First-principles data

r²SCAN predicts that Pd solute atom in the Σ9 (114)/[1-10] symmetric tilt GB of face-centred cubic Cu (solute swapped for a Cu atom 3.6 Å from the plane of the boundary, one per 1.08 nm² of boundary area) (remark: this method missed its lab check) has a solute segregation energy, referenced to a substitutional site in bulk Cu (negative values favour segregation) of -0.09 eV.